Relaxed structures from a DFT study of a Si vacancy near the interface of Si2N2O on Si(001)

They can include metastable forms and reference structures, such as a clean host or a free molecule. Learned potentials proposed many of the starting structures, and made any amorphous part.

A periodic cell (H8N50O25Si160, charge -3, net moment 1 μB), relaxed in r2SCAN:
243
Lattice="11.5491 0 0 0 11.5491 0 -0.0578 0.2343 28.0609" pbc="T T T"
O 7.341 7.452 0.106
N 11.328 0.205 0.178
N 3.502 3.3 0.366
Si 6.534 11.46 0.7
Si 9.498 3.875 0.753
Si 1.387 0.295 0.915
Si 5.882 7.598 0.895
Si 1.37 7.722 0.942
Si 9.702 0.059 1.012
Si 5.101 3.662 0.952
Si 10.488 7.745 1.038
Si 2.078 3.979 1.17
Si 5.813 1.775 2.138
Si 9.63 5.803 2.135
Si 5.958 9.612 2.123
Si 1.902 9.767 2.067
Si 5.583 5.668 2.22
Si 9.53 2.024 2.281
Si 9.758 9.626 2.276
Si 1.679 2.039 2.443
Si 1.934 5.93 2.403
Si 3.899 9.716 3.419
Si 3.81 1.869 3.535
Si 7.639 5.742 3.489
Si 7.627 1.945 3.626
Si 7.785 9.571 3.598
Si 11.495 5.702 3.653
Si 3.831 5.859 3.749
Si 0.095 9.703 3.651
Si 11.368 1.996 3.778
Si 7.674 7.645 4.938
Si -0.006 7.708 4.948
Si 3.831 11.546 4.942
Si 7.684 11.535 4.946
Si 3.838 3.811 4.955
Si 7.628 3.87 4.972
Si 3.869 7.841 4.952
Si 11.523 3.874 5.129
Si 11.532 11.583 5.055
Si 1.927 7.721 6.314
Si 5.77 7.731 6.341
Si 9.602 7.722 6.32
Si 5.76 11.568 6.32
Si 1.967 3.736 6.415
Si 5.717 3.77 6.389
Si 9.542 3.904 6.354
Si 1.931 11.584 6.367
Si 9.578 11.574 6.353
Si 1.96 5.746 7.645
Si 9.57 1.98 7.689
Si 5.71 5.753 7.669
Si 9.584 5.813 7.712
Si 1.948 9.635 7.688
Si 5.715 9.657 7.689
Si 9.576 9.658 7.707
Si 5.584 1.846 7.83
Si 2.081 1.843 7.89
Si -0.013 1.978 8.984
Si 7.63 1.976 9.003
Si 0.016 5.785 9.001
Si 7.638 5.811 9.046
Si -0.001 9.702 9.023
Si 3.818 5.679 9.085
Si 7.636 9.725 9.054
Si 3.832 9.853 9.092
Si 3.798 1.277 9.713
Si 3.825 7.752 10.245
Si 0.014 7.731 10.321
Si -0.002 0.109 10.387
Si 7.627 0.125 10.429
Si 3.801 3.671 10.442
Si 0.003 3.878 10.406
Si 7.641 3.873 10.421
Si 7.634 7.767 10.355
Si 5.53 0.305 11.539
Si 2.082 0.367 11.499
Si 9.612 7.742 11.626
Si 9.605 0.108 11.706
Si 1.953 7.824 11.661
Si 5.685 7.783 11.679
Si 1.902 3.935 11.834
Si 5.709 3.906 11.805
Si 9.607 3.896 11.754
Si 5.646 9.831 12.834
Si 1.972 9.908 12.792
Si 9.627 9.676 12.937
Si 9.577 5.872 13.045
Si 1.922 5.934 13.091
Si 5.744 5.867 13.086
Si 1.867 2.013 13.233
Si 5.73 2.016 13.223
Si 9.651 1.985 13.17
Si 7.614 9.612 14.115
Si 0.061 9.891 14.188
Si 3.776 9.758 14.268
Si 7.671 5.814 14.449
Si 11.499 6.031 14.374
Si 7.723 1.97 14.513
Si 3.851 5.84 14.488
Si 3.786 2.02 14.666
Si 11.516 2.068 14.68
Si 0 8.063 15.612
Si 7.658 11.396 15.565
Si 7.588 7.813 15.67
Si 3.776 7.859 15.67
Si 0.003 4.219 15.831
Si 7.826 3.919 15.883
Si 3.794 11.48 15.876
Si 11.444 11.517 15.908
Si 3.811 4.029 16.061
Si 9.559 8.279 16.852
Si 5.843 10.721 16.864
Si 1.859 7.898 17.049
Si 5.647 8.208 17.025
Si 9.371 11.144 17.133
Si 5.902 3.694 17.201
Si 1.829 11.13 17.23
Si 9.739 4.467 17.295
Si 1.807 4.663 17.299
O 9.292 1.03 17.993
N 1.698 6.33 18.013
N 1.906 9.471 17.978
N 9.107 9.624 18.047
N 6.086 2.213 18.261
H 10.062 3.42 18.293
Si 9.779 6.624 18.408
O 5.319 7.289 18.41
O 1.505 3.535 18.491
N 1.932 0.677 18.6
N 6.31 4.712 18.62
Si 6.157 0.509 18.701
N 8.271 7.185 19.063
Si 1.731 2.226 19.402
Si 5.502 6.001 19.399
Si 8.849 1.472 19.471
Si 6.639 3.283 19.494
Si 8.306 8.874 19.454
N 11.027 7.078 19.617
N 4.86 11.231 19.603
Si 3.317 0.36 19.699
Si 1.118 6.575 19.655
Si 1.662 9.473 19.675
N 7.5 0.488 19.869
H 7.939 6.689 19.884
O 6.822 9.396 19.942
N 3.372 2.068 19.966
N 8.236 3.025 19.972
N 4.108 5.16 19.992
O 0.09 9.68 20.055
N 2.112 7.927 20.336
O 10.117 1.182 20.446
N 2.527 10.645 20.608
Si 4.117 3.434 20.651
Si 10.849 8.412 20.71
Si 5.511 10.026 20.738
O 5.708 3.143 20.842
N 1.331 5.337 20.776
O 6.27 6.492 20.816
N 0.803 2.506 20.931
N 9.23 8.802 20.933
Si 2.992 5.491 21.231
N 4.729 8.604 21.437
Si 7.495 0.343 21.582
Si 10.845 2.078 21.589
Si 8.425 3.268 21.682
O 10.037 3.502 21.796
Si 1.336 3.92 21.775
Si 3.075 8.139 21.803
N 3.052 3.897 21.866
N 6.028 11.142 21.987
H 7.685 4.437 22.132
Si 5.91 7.457 22.099
O -0.033 8.176 22.183
Si 2.419 10.783 22.28
N 8.713 10.982 22.337
N 8.033 1.774 22.493
N 3.055 6.591 22.516
Si 8.687 9.297 22.473
O 3.611 11.724 22.743
N 7.178 8.466 22.75
O 1.073 11.429 22.846
N 2.582 9.261 22.989
Si 5.137 0.324 23.223
N 10.748 1.426 23.213
Si 9.131 0.717 23.414
N 5.162 2.036 23.386
H 6.039 2.537 23.425
N 0.805 4.265 23.433
N 5.382 6.381 23.46
Si 11.093 8.061 23.745
H 6.825 8.757 23.663
Si 0.806 1.089 23.896
O 7.942 6.04 23.866
N 10.523 6.487 23.948
N 9.734 9.123 23.91
N 2.192 2.128 23.961
Si 3.772 5.973 23.988
Si 3.866 2.599 24.311
N 3.493 4.312 24.443
Si 11.312 5.09 24.431
Si 6.521 5.959 24.616
Si 2.188 9.347 24.648
Si 1.884 3.683 24.681
Si 9.201 5.923 24.83
N 0.876 8.197 24.845
N 5.412 11.349 24.817
N 8.518 11.559 24.909
N 9.869 4.337 25.022
H 1.76 10.678 24.955
H 5.239 10.399 25.116
O 6.541 4.465 25.245
Si 9.208 10.028 25.283
N 3.208 6.783 25.406
O 0.557 0.711 25.455
O 3.444 9.288 25.749
O 6.434 7.119 25.763
N 0.68 5.507 25.873
Si 1.511 6.966 25.884
N 4.119 2.054 25.973
Si 5.417 0.959 26.084
N 6.86 1.941 26.145
O 8.086 9.175 26.112
O 8.903 6.664 26.244
N 9.791 1.725 26.328
N 1.633 3.225 26.343
O 10.42 10.478 26.276
Si 8.254 0.966 26.388
Si 9.757 3.421 26.46
Si 10.978 0.468 26.56
Si 6.872 3.607 26.618
Si 7.695 7.693 26.618
Si 3.544 7.931 26.666
Si 2.936 2.409 27.161
Si 0.8 4.398 27.283
N 8.367 3.865 27.375
N 1.985 7.645 27.402
O 5.451 11.636 27.464
O 5.771 4.202 27.595
N 10.784 3.97 27.701
O 4.717 7.996 27.736
H 10.027 8.102 27.681
O 2.395 0.984 27.787
N 8.14 0.265 28.011

A periodic cell (H8N50O25Si160, charge -2), relaxed in r2SCAN:
243
Lattice="11.5491 0 0 0 11.5491 0 -0.0578 0.2343 28.0609" pbc="T T T"
O 7.349 7.518 0.113
N 11.336 0.251 0.176
N 3.508 3.364 0.363
Si 9.502 3.944 0.747
Si 6.541 11.516 0.697
Si 1.391 0.362 0.916
Si 5.107 3.728 0.946
Si 5.886 7.67 0.89
Si 1.372 7.808 0.935
Si 9.709 0.136 1.008
Si 10.48 7.873 1.051
Si 2.083 4.051 1.157
Si 5.818 1.843 2.133
Si 9.63 5.915 2.107
Si 5.967 9.689 2.135
Si 1.917 9.853 2.076
Si 5.586 5.748 2.208
Si 9.534 2.096 2.279
Si 9.775 9.754 2.329
Si 1.68 2.118 2.435
Si 1.931 6.014 2.383
Si 3.91 9.832 3.438
Si 3.814 1.97 3.526
Si 7.648 5.863 3.473
Si 7.63 2.032 3.619
Si 11.487 5.826 3.63
Si 7.78 9.697 3.628
Si 3.831 5.974 3.72
Si 0.132 9.835 3.682
Si 11.373 2.089 3.773
Si 3.843 3.932 4.915
Si 7.669 3.981 4.919
Si 0.002 7.829 4.946
Si 7.685 7.762 4.939
Si 3.875 7.951 4.94
Si 3.843 0.128 4.969
Si 7.666 0.113 4.996
Si 0.034 0.168 5.11
Si 11.494 3.991 5.078
Si 1.933 3.951 6.321
Si 5.762 3.982 6.294
Si 9.548 3.962 6.348
Si 9.613 7.78 6.319
Si 1.937 7.869 6.304
Si 5.774 7.875 6.329
Si 9.597 0.081 6.353
Si 5.728 0.227 6.403
Si 1.999 0.253 6.464
Si 1.981 5.903 7.62
Si 5.705 5.905 7.64
Si 9.596 2.016 7.678
Si 9.595 5.86 7.708
Si 9.584 9.706 7.705
Si 1.931 9.789 7.694
Si 5.743 9.805 7.696
Si 5.627 2.193 7.837
Si 2.083 2.216 7.911
Si -0.005 2.038 8.999
Si 7.668 2.031 9.003
Si 3.83 5.606 9.027
Si 0.035 5.798 8.981
Si 7.636 5.829 9.02
Si -0.006 9.715 9.036
Si 7.655 9.739 9.068
Si 3.836 9.821 9.091
Si 3.872 2.833 9.674
Si 3.821 7.686 10.25
Si 0.012 7.721 10.313
Si 7.636 7.757 10.349
Si -0.002 0.12 10.371
Si 7.649 0.139 10.413
Si 3.84 0.383 10.378
Si 0.006 3.897 10.425
Si 7.662 3.89 10.422
Si 5.583 3.657 11.531
Si 2.044 3.712 11.615
Si 9.612 7.715 11.62
Si 1.933 0.137 11.737
Si 9.614 0.102 11.718
Si 1.945 7.691 11.661
Si 5.686 7.654 11.664
Si 9.613 3.891 11.755
Si 5.706 11.631 11.779
Si 5.656 5.641 12.933
Si 9.621 9.64 12.93
Si 1.906 9.684 12.92
Si 1.949 5.715 12.973
Si 9.563 5.841 13.044
Si 5.682 9.607 12.954
Si 1.855 1.977 13.245
Si 5.724 1.978 13.222
Si 9.654 1.972 13.174
Si 7.654 9.498 14.178
Si -0.022 5.926 14.313
Si 3.765 9.654 14.317
Si 0.003 9.781 14.259
Si 3.832 5.734 14.432
Si 7.601 5.699 14.361
Si 7.722 1.906 14.509
Si 3.777 1.951 14.668
Si 11.51 2.002 14.692
Si -0.026 7.933 15.625
Si 7.65 11.328 15.569
Si 3.764 7.74 15.67
Si 7.561 7.673 15.673
Si -0.004 4.161 15.823
Si 7.802 3.864 15.865
Si 3.79 11.414 15.88
Si 11.428 11.451 15.926
Si 3.796 3.966 16.053
Si 9.533 8.151 16.866
Si 5.836 10.655 16.871
Si 5.631 8.132 17.023
Si 1.846 7.833 17.051
Si 9.358 11.066 17.14
Si 5.885 3.649 17.198
Si 1.824 11.08 17.231
Si 9.725 4.399 17.283
Si 1.793 4.616 17.302
O 9.284 0.952 17.996
N 1.687 6.276 18.022
N 1.909 9.416 17.965
N 9.08 9.531 18.025
N 6.08 2.167 18.247
H 10.046 3.314 18.239
O 5.314 7.246 18.422
O 1.484 3.492 18.49
Si 9.76 6.547 18.452
N 1.933 0.642 18.588
N 6.294 4.668 18.614
Si 6.154 0.466 18.699
N 8.259 7.114 19.11
Si 1.723 2.188 19.405
Si 5.498 5.958 19.411
Si 8.846 1.431 19.467
Si 6.632 3.238 19.484
Si 8.293 8.815 19.462
N 11.019 7.028 19.636
N 4.857 11.197 19.6
Si 3.314 0.328 19.692
Si 1.114 6.535 19.666
Si 1.66 9.434 19.665
N 7.492 0.457 19.868
H 7.933 6.637 19.945
O 6.814 9.362 19.938
N 3.364 2.035 19.963
N 8.234 2.992 19.951
N 4.104 5.122 20.001
O 0.083 9.64 20.019
N 2.107 7.893 20.335
O 10.118 1.156 20.439
N 2.518 10.614 20.595
Si 4.111 3.398 20.657
Si 10.845 8.386 20.707
Si 5.51 10.001 20.742
O 5.704 3.098 20.832
N 1.335 5.304 20.788
O 6.254 6.458 20.832
N 0.804 2.477 20.936
N 9.229 8.786 20.932
Si 2.996 5.461 21.247
N 4.724 8.583 21.437
Si 7.486 0.329 21.583
Si 10.84 2.059 21.581
Si 8.424 3.255 21.661
O 10.036 3.487 21.774
Si 1.336 3.89 21.785
Si 3.071 8.12 21.802
N 3.053 3.864 21.877
N 6.02 11.127 21.989
H 7.688 4.433 22.102
Si 5.906 7.444 22.104
O -0.03 8.187 22.181
Si 2.414 10.772 22.266
N 8.706 10.976 22.339
N 8.028 1.767 22.481
N 3.054 6.574 22.522
Si 8.687 9.291 22.473
N 7.174 8.464 22.742
O 3.605 11.717 22.727
O 1.071 11.427 22.833
N 2.579 9.253 22.978
Si 5.127 0.321 23.219
N 10.745 1.421 23.209
Si 9.127 0.719 23.407
N 5.158 2.035 23.38
H 6.038 2.531 23.409
N 0.798 4.258 23.442
N 5.381 6.394 23.48
H 6.808 8.777 23.642
Si 11.098 8.079 23.745
Si 0.807 1.084 23.888
O 7.948 6.066 23.886
N 10.529 6.505 23.947
N 9.735 9.135 23.914
N 2.196 2.123 23.967
Si 3.772 5.98 24.004
Si 3.871 2.61 24.307
N 3.489 4.318 24.444
Si 11.317 5.108 24.435
Si 6.525 5.975 24.629
Si 2.195 9.364 24.636
Si 1.884 3.677 24.677
Si 9.212 5.954 24.845
N 0.878 8.225 24.846
N 5.404 11.368 24.822
H 1.786 10.703 24.935
N 8.519 11.581 24.909
N 9.873 4.364 25.035
H 5.24 10.419 25.13
O 6.543 4.475 25.241
Si 9.207 10.049 25.28
N 3.208 6.795 25.424
O 0.56 0.718 25.451
O 3.458 9.307 25.727
O 6.439 7.12 25.792
N 0.669 5.549 25.883
Si 1.509 7.001 25.892
N 4.128 2.088 25.977
Si 5.419 0.986 26.081
N 6.864 1.968 26.149
O 8.072 9.204 26.1
N 9.796 1.753 26.329
N 1.63 3.254 26.346
O 8.924 6.708 26.259
O 10.412 10.504 26.285
Si 8.259 0.994 26.383
Si 9.762 3.447 26.469
Si 10.979 0.491 26.557
Si 6.877 3.634 26.619
Si 7.701 7.724 26.622
Si 3.549 7.967 26.663
Si 2.947 2.458 27.161
Si 0.8 4.438 27.275
N 8.371 3.899 27.382
N 1.985 7.705 27.402
O 5.456 11.671 27.469
O 5.784 4.252 27.594
N 10.79 4.002 27.711
O 4.717 8.065 27.739
H 9.995 8.284 27.707
O 2.413 1.037 27.801
N 8.147 0.31 28.018

A periodic cell (H8N50O25Si160, charge -2), relaxed in r2SCAN:
243
Lattice="11.5491 0 0 0 11.5491 0 -0.0578 0.2343 28.0609" pbc="T T T"
O 7.33 7.474 0.104
N 11.29 0.232 0.186
N 3.474 3.323 0.367
Si 6.507 11.478 0.696
Si 9.461 3.896 0.75
Si 1.35 0.322 0.918
Si 5.076 3.682 0.945
Si 5.873 7.618 0.892
Si 1.304 7.75 0.929
Si 9.663 0.092 1.014
Si 10.4 7.789 1.059
Si 2.047 4.003 1.164
Si 5.778 1.797 2.138
Si 9.556 5.83 2.147
Si 5.933 9.636 2.12
Si 1.852 9.792 2.056
Si 5.556 5.693 2.209
Si 9.465 2.052 2.295
Si 9.694 9.683 2.307
Si 1.64 2.07 2.441
Si 1.878 5.963 2.386
Si 3.861 9.751 3.382
Si 3.772 1.903 3.527
Si 7.566 5.737 3.549
Si 11.432 5.752 3.634
Si 7.717 9.654 3.648
Si 0.048 9.751 3.646
Si 7.561 1.974 3.662
Si 3.793 5.917 3.703
Si 11.318 2.035 3.763
Si 3.785 3.884 4.901
Si 7.659 7.691 4.924
Si 11.514 7.758 4.937
Si 3.854 7.89 4.918
Si 3.802 11.562 4.911
Si 11.45 0.078 5.049
Si 7.538 0.067 5.054
Si 7.486 3.85 5.074
Si 11.402 3.928 5.089
Si 1.891 0.1 6.291
Si 1.873 3.859 6.276
Si 9.584 7.744 6.314
Si 1.918 7.782 6.283
Si 5.763 7.791 6.304
Si 9.503 0.071 6.368
Si 9.458 3.9 6.378
Si 5.576 0.205 6.472
Si 5.512 3.775 6.508
Si 1.955 5.809 7.606
Si 5.713 5.834 7.63
Si 1.919 9.714 7.646
Si 5.757 9.721 7.636
Si 2.181 1.993 7.665
Si 9.482 1.991 7.746
Si 9.573 5.828 7.701
Si 9.57 9.681 7.693
Si 4.77 2.006 8.342
Si 0.07 2.006 8.916
Si 7.402 2.005 9.009
Si 0.024 5.798 8.968
Si 3.839 5.816 9.029
Si 7.636 5.817 9.034
Si 0 9.702 9.003
Si 3.862 9.722 9.017
Si 7.649 9.737 9.054
Si 4.063 0.279 10.113
Si 4.004 3.758 10.195
Si 0.066 0.127 10.319
Si 0.028 7.728 10.302
Si 3.839 7.763 10.319
Si 7.657 7.767 10.343
Si 7.722 0.149 10.404
Si 0.071 3.877 10.359
Si 7.706 3.872 10.414
Si 2.087 0.238 11.55
Si 9.638 7.736 11.616
Si 5.777 0.126 11.737
Si 9.693 0.119 11.69
Si 2.054 3.873 11.665
Si 9.68 3.896 11.726
Si 5.739 7.732 11.699
Si 1.946 7.779 11.678
Si 5.769 3.908 11.761
Si 9.683 9.673 12.918
Si 1.993 9.816 12.857
Si 1.994 5.842 13.033
Si 9.629 5.858 13.03
Si 5.735 9.689 12.968
Si 9.711 1.991 13.148
Si 5.788 5.821 13.103
Si 1.974 2.013 13.17
Si 5.769 2.023 13.212
Si 7.718 9.56 14.176
Si 0.081 9.861 14.219
Si 0.016 5.987 14.334
Si 3.811 9.711 14.312
Si 7.727 5.786 14.445
Si 7.779 1.951 14.494
Si 3.887 5.809 14.483
Si 0.043 2.051 14.627
Si 3.839 1.994 14.667
Si 0.046 8.014 15.607
Si 7.695 11.383 15.571
Si 3.806 7.812 15.695
Si 7.649 7.762 15.706
Si 0.05 4.195 15.813
Si 7.856 3.896 15.882
Si 3.829 11.456 15.887
Si 11.484 11.512 15.903
Si 3.839 4.008 16.061
Si 9.612 8.244 16.87
Si 5.879 10.699 16.869
Si 5.687 8.177 17.033
Si 1.888 7.877 17.062
Si 9.401 11.136 17.14
Si 5.926 3.679 17.204
Si 1.857 11.118 17.238
Si 9.779 4.43 17.287
Si 1.832 4.648 17.307
O 9.317 1.017 17.998
N 1.714 6.311 18.02
N 1.927 9.457 17.975
N 9.141 9.606 18.039
N 6.104 2.198 18.254
H 10.108 3.38 18.277
Si 9.804 6.599 18.425
O 5.347 7.272 18.417
O 1.52 3.518 18.488
N 1.952 0.669 18.598
N 6.324 4.697 18.62
Si 6.173 0.495 18.704
N 8.291 7.169 19.061
Si 1.745 2.214 19.411
Si 5.521 5.985 19.412
Si 8.866 1.461 19.477
Si 6.655 3.266 19.495
Si 8.325 8.862 19.454
N 11.041 7.054 19.632
N 4.873 11.216 19.594
Si 3.332 0.349 19.704
Si 1.135 6.561 19.666
Si 1.674 9.462 19.675
N 7.513 0.48 19.867
H 7.949 6.68 19.883
O 6.837 9.389 19.93
N 3.386 2.057 19.97
N 8.255 3.018 19.964
N 4.126 5.147 20.004
O 0.098 9.662 20.037
N 2.123 7.917 20.337
O 10.133 1.17 20.448
N 2.533 10.637 20.606
Si 4.131 3.42 20.664
Si 10.861 8.402 20.714
Si 5.526 10.015 20.738
O 5.724 3.124 20.84
N 1.35 5.32 20.778
O 6.289 6.483 20.824
N 0.816 2.496 20.933
N 9.242 8.795 20.933
Si 3.008 5.48 21.244
N 4.739 8.594 21.432
Si 7.498 0.342 21.584
Si 10.856 2.07 21.592
Si 8.438 3.266 21.678
O 10.05 3.496 21.789
Si 1.347 3.909 21.784
Si 3.084 8.135 21.808
N 3.066 3.885 21.877
N 6.03 11.143 21.985
H 7.701 4.442 22.119
Si 5.917 7.45 22.105
O -0.022 8.183 22.186
Si 2.422 10.783 22.28
N 8.716 10.982 22.333
N 8.038 1.775 22.488
N 3.053 6.588 22.522
Si 8.692 9.297 22.472
O 3.611 0.189 22.721
N 7.18 8.47 22.745
O 1.074 11.426 22.846
N 2.596 9.264 22.991
Si 5.132 0.329 23.22
N 10.75 1.423 23.215
Si 9.132 0.718 23.413
N 5.158 2.041 23.392
H 6.036 2.541 23.447
N 0.8 4.266 23.434
N 5.375 6.387 23.467
H 6.819 8.78 23.648
Si 11.091 8.067 23.746
Si 0.803 1.082 23.903
O 7.932 6.047 23.871
N 10.516 6.493 23.939
N 9.734 9.129 23.911
N 2.184 2.127 23.967
Si 3.765 5.978 24.002
Si 3.858 2.604 24.316
Si 11.303 5.094 24.427
N 3.481 4.316 24.451
Si 6.513 5.96 24.621
Si 2.186 9.353 24.649
Si 1.873 3.682 24.685
Si 9.196 5.935 24.831
N 0.871 8.207 24.843
N 5.392 11.353 24.816
H 1.764 10.688 24.95
N 8.507 11.565 24.904
N 9.859 4.346 25.023
H 5.216 10.402 25.115
O 6.524 4.462 25.237
Si 9.196 10.034 25.281
N 3.194 6.787 25.421
O 0.542 0.709 25.462
O 6.423 7.11 25.777
O 3.435 9.294 25.756
N 0.657 5.521 25.875
Si 1.494 6.975 25.886
N 4.099 2.062 25.98
Si 5.393 0.963 26.084
N 6.837 1.946 26.143
O 8.064 9.182 26.096
O 8.902 6.681 26.244
N 9.768 1.738 26.323
N 1.606 3.233 26.344
O 10.398 10.487 26.286
Si 8.233 0.975 26.38
Si 9.735 3.433 26.461
Si 10.954 0.478 26.563
Si 6.847 3.611 26.613
Si 7.686 7.702 26.616
Si 3.522 7.942 26.678
Si 2.912 2.423 27.164
Si 0.772 4.411 27.28
N 8.341 3.879 27.371
N 1.953 7.665 27.404
O 5.422 11.644 27.465
O 5.746 4.212 27.588
N 10.756 3.984 27.711
O 4.693 8.009 27.75
H 9.931 8.167 27.709
O 2.367 1.004 27.798
N 8.113 0.282 28.009

A periodic cell (H8N50O25Si160, charge -2), relaxed in r2SCAN:
243
Lattice="11.5491 0 0 0 11.5491 0 -0.0578 0.2343 28.0609" pbc="T T T"
O 7.34 7.446 0.109
N 11.327 0.194 0.179
N 3.502 3.29 0.371
Si 6.533 11.45 0.695
Si 9.5 3.861 0.752
Si 1.386 0.288 0.91
Si 5.88 7.589 0.892
Si 1.371 7.71 0.945
Si 9.702 0.047 1.008
Si 5.101 3.653 0.951
Si 10.48 7.726 1.056
Si 2.076 3.97 1.167
Si 5.814 1.765 2.137
Si 5.957 9.603 2.122
Si 1.901 9.758 2.066
Si 5.583 5.657 2.221
Si 9.635 5.776 2.156
Si 9.531 2.009 2.283
Si 9.759 9.619 2.281
Si 1.68 2.03 2.441
Si 1.939 5.917 2.405
Si 3.897 9.704 3.421
Si 3.81 1.854 3.533
Si 7.631 5.721 3.507
Si 7.626 1.929 3.626
Si 7.782 9.56 3.6
Si 11.508 5.681 3.665
Si 0.098 9.692 3.652
Si 11.371 1.982 3.778
Si 3.834 5.843 3.752
Si 7.675 7.633 4.937
Si -0.006 7.694 4.945
Si 3.832 11.535 4.943
Si 7.684 11.524 4.947
Si 3.838 3.792 4.958
Si 7.623 3.842 4.987
Si 3.869 7.826 4.951
Si 11.535 3.847 5.141
Si 11.532 11.571 5.055
Si 1.924 7.701 6.308
Si 5.772 7.715 6.335
Si 9.604 7.712 6.317
Si 5.76 11.546 6.323
Si 1.986 3.715 6.436
Si 5.699 3.753 6.409
Si 9.547 3.897 6.354
Si 1.932 11.558 6.367
Si 9.579 11.56 6.351
Si 1.96 5.734 7.649
Si 9.576 1.971 7.676
Si 5.714 5.745 7.673
Si 9.587 5.806 7.711
Si 1.942 9.611 7.682
Si 5.716 9.636 7.687
Si 9.575 9.647 7.705
Si 2.067 1.799 7.913
Si 5.611 1.811 7.861
Si 7.655 1.979 9.012
Si 11.524 1.975 8.992
Si 0.016 5.781 9.002
Si 7.642 5.81 9.046
Si -0.003 9.689 9.02
Si 3.821 5.68 9.079
Si 7.637 9.717 9.052
Si 3.826 9.834 9.077
Si 3.804 1.307 9.745
Si 0.012 7.727 10.322
Si 3.824 7.75 10.253
Si -0.015 0.101 10.379
Si 7.652 0.121 10.42
Si 0.003 3.88 10.408
Si 7.648 3.881 10.425
Si 7.636 7.766 10.356
Si 3.805 3.689 10.463
Si 2.059 0.386 11.485
Si 5.563 0.35 11.518
Si 9.612 7.745 11.627
Si 9.611 0.113 11.72
Si 1.95 7.829 11.661
Si 5.687 7.793 11.674
Si 1.897 3.949 11.842
Si 5.717 3.931 11.814
Si 9.61 3.901 11.759
Si 1.977 9.917 12.781
Si 5.626 9.852 12.805
Si 9.628 9.679 12.937
Si 9.576 5.879 13.048
Si 1.92 5.947 13.097
Si 5.744 5.889 13.094
Si 1.869 2.029 13.236
Si 5.73 2.043 13.23
Si 9.655 1.994 13.174
Si 7.604 9.642 14.097
Si 0.063 9.907 14.185
Si 3.774 9.775 14.262
Si 11.497 6.041 14.376
Si 7.727 1.981 14.515
Si 7.671 5.831 14.451
Si 3.85 5.851 14.492
Si 3.785 2.03 14.67
Si -0.03 2.077 14.68
Si 0 8.077 15.609
Si 7.653 11.409 15.565
Si 7.578 7.839 15.658
Si 3.775 7.874 15.666
Si 0.006 4.228 15.831
Si 7.821 3.936 15.884
Si 3.793 11.489 15.877
Si 11.445 11.528 15.909
Si 3.812 4.039 16.063
Si 9.553 8.295 16.842
Si 5.84 10.732 16.867
Si 1.858 7.908 17.049
Si 5.643 8.219 17.025
Si 9.369 11.158 17.133
Si 5.9 3.702 17.208
Si 1.829 11.137 17.235
Si 9.74 4.467 17.295
Si 1.808 4.671 17.301
O 9.288 1.043 17.989
N 1.7 6.338 18.007
N 1.905 9.478 17.976
N 9.108 9.636 18.038
N 6.087 2.222 18.26
H 10.064 3.423 18.293
Si 9.776 6.633 18.397
O 5.318 7.294 18.402
O 1.505 3.539 18.486
N 1.931 0.683 18.599
N 6.311 4.721 18.62
Si 6.156 0.518 18.706
N 8.268 7.195 19.045
Si 1.73 2.232 19.404
Si 5.499 6.008 19.398
Si 8.306 8.883 19.449
Si 8.849 1.479 19.473
Si 6.641 3.292 19.498
N 11.025 7.081 19.603
N 4.859 11.235 19.601
Si 3.316 0.365 19.701
Si 1.118 6.58 19.653
Si 1.661 9.478 19.676
N 7.501 0.493 19.866
H 7.931 6.697 19.863
O 6.819 9.402 19.931
N 3.373 2.073 19.963
N 8.238 3.033 19.972
N 4.106 5.165 19.987
O 0.088 9.68 20.051
N 2.111 7.93 20.333
O 10.119 1.186 20.441
N 2.526 10.649 20.606
Si 4.116 3.438 20.651
Si 10.846 8.412 20.705
Si 5.511 10.028 20.736
O 5.708 3.15 20.841
N 1.328 5.341 20.773
O 6.271 6.498 20.812
N 0.803 2.51 20.928
N 9.228 8.803 20.925
Si 2.991 5.495 21.229
N 4.729 8.605 21.434
Si 7.497 0.344 21.581
Si 10.846 2.079 21.588
Si 8.428 3.271 21.685
O 10.039 3.504 21.797
Si 1.333 3.925 21.774
Si 3.075 8.141 21.802
N 3.05 3.901 21.864
N 6.03 11.143 21.984
H 7.688 4.442 22.134
Si 5.91 7.458 22.099
O -0.039 8.167 22.177
Si 2.42 10.784 22.28
N 8.714 10.983 22.333
N 8.035 1.774 22.492
N 3.054 6.593 22.514
Si 8.687 9.297 22.469
N 7.179 8.466 22.747
O 3.612 11.723 22.742
O 1.072 11.428 22.845
N 2.58 9.262 22.987
Si 5.138 0.321 23.222
N 10.749 1.426 23.213
Si 9.133 0.716 23.412
N 5.165 2.033 23.386
H 6.042 2.534 23.423
N 0.806 4.266 23.435
N 5.381 6.382 23.461
Si 11.091 8.056 23.741
H 6.829 8.755 23.662
Si 0.806 1.087 23.895
O 7.94 6.041 23.871
N 9.734 9.12 23.906
N 2.194 2.125 23.96
Si 3.771 5.972 23.987
N 10.521 6.483 23.951
Si 3.869 2.597 24.309
N 3.495 4.309 24.44
Si 11.31 5.086 24.434
Si 6.518 5.956 24.618
Si 2.186 9.345 24.647
Si 1.887 3.679 24.676
Si 9.2 5.92 24.834
N 0.874 8.195 24.842
N 5.412 11.345 24.817
N 8.52 11.555 24.907
N 9.867 4.333 25.026
H 1.761 10.677 24.956
H 5.234 10.395 25.115
O 6.542 4.462 25.249
Si 9.207 10.023 25.279
N 3.203 6.777 25.409
O 0.557 0.709 25.455
O 6.43 7.113 25.77
O 3.442 9.283 25.75
N 0.669 5.509 25.881
Si 1.505 6.965 25.884
N 4.12 2.052 25.973
Si 5.415 0.954 26.082
O 8.087 9.169 26.112
N 6.86 1.936 26.15
N 9.789 1.719 26.333
N 1.635 3.226 26.341
O 8.903 6.659 26.251
O 10.419 10.472 26.276
Si 8.254 0.959 26.386
Si 9.757 3.414 26.461
Si 10.977 0.46 26.558
Si 6.873 3.602 26.618
Si 7.694 7.688 26.618
Si 3.54 7.927 26.666
Si 2.935 2.404 27.157
Si 0.798 4.395 27.279
N 8.368 3.859 27.381
N 1.979 7.643 27.405
O 5.447 11.631 27.465
O 5.774 4.197 27.599
N 10.786 3.958 27.705
O 4.709 7.987 27.743
H 10.018 8.09 27.7
O 2.393 0.98 27.786
N 8.139 0.255 28.013
